DFT results

Measurements on BaSnO3 (Pm-3m) find a smallest direct gap of 3.5 eV (cubic perovskite, approximate). cubic perovskite BaSnO3 was studied in evGW0 from r2SCAN, where its least direct gap by evGW0 equals 3.64 eV.
Within r2SCAN, Hf1 Te4 in P21/m is found to have a bulk modulus of 15 GPa.